Simulation summary

r²SCAN gives Pb₂Ir (#225) (on the lattice of IrSn2) an average distance from each atom to its closest neighbor of 2.756 Å and an average nearest-neighbor distance at the 4-coordinate Pb site of 2.756 Å.